| compound | space group | system | functional | result |
|---|---|---|---|---|
| Ru6Hf2C | Fm-3m | - | HSE06 | DOS within ~0.4 eV of EF 0.568 states/eV per atom |
| Ti2Pd9Al | P4/mmm | Ga substituting for Al, 1 in 4 | PBEsol | DOS within ~0.4 eV of EF 0.490 states/eV per atom |
| AuW | Pm-3m | - | PBEsol | DOS within ~0.4 eV of EF 1.175 states/eV per atom; ΔH_mix from the Im-3m end members W and Au 764.0 meV atom⁻¹ |
| Pt4TiS3Se7 | P3m1 | P(S) defect (site 1 of 3), substitution level 1/9 | HSEsol | DOS within ~0.4 eV of EF 0.096 states/eV per atom |
| AuCuSn3 | P-1 | - | HSE06 | DOS within ~0.4 eV of EF 0.370 states/eV per atom |
| TiMo3S7Se | Pm | As substituting for S (site 6 of 7), 1 in 28 | r2SCAN+D3(BJ)-ATM | DOS within ~0.4 eV of EF 0.290 states/eV per atom |
| AlCo3Sc2 | R-3m | neutral B(i) defect, 24-site supercell | OFR2 | DOS within ~0.4 eV of EF 0.927 states/eV per atom |
| rock-salt titanium carbide | - | Cl(C) defect, substitution level 1/27 | r²SCAN | DOS within ~0.4 eV of EF 0.183 states/eV per atom |
| Hf7TiC8 | C2/m | Sc substituting for Hf (site 4 of 4), 14.3% Sc | HISS+SOC | DOS within ~0.4 eV of EF 0.160 states/eV per atom |
| Pt4S3Te5 | P3m1 | - | r2SCAN+D3(BJ) | DOS within ~0.4 eV of EF 0.321 states/eV per atom |
| Hf4S3Se3Te2 | P3m1 | - | HSE12 | DOS within ~0.4 eV of EF 0.091 states/eV per atom |
| NaCl-type uranium arsenide | - | Zn(As) defect, substitution level 1/16 | r²SCAN | DOS within ~0.4 eV of EF 1.351 states/eV per atom; near-EF spin polarization 61.61 %; max. atomic spin moment ms 2.338 μ_B |
| Bi4InSe7 | P-3m1 | neutral V(Se) defect (site 3 of 4), 36-site supercell | HSE06+D3(BJ) | DOS within ~0.4 eV of EF 0.261 states/eV per atom |
| Al7Ag4 | P1 | neutral V(Ag) defect (site 4 of 4), 33-site supercell | HSE06 | DOS within ~0.4 eV of EF 0.286 states/eV per atom |
| MnFe2Pt2Ni5 | C2/m | - | PBEsol | DOS within ~0.4 eV of EF 0.987 states/eV per atom; near-EF spin polarization -27.67 %; max. atomic spin moment ms 3.221 μ_B |
| ZrMg14Ca | P4/mmm | neutral O(i) defect, 32-site supercell | LDA | DOS within ~0.4 eV of EF 0.571 states/eV per atom |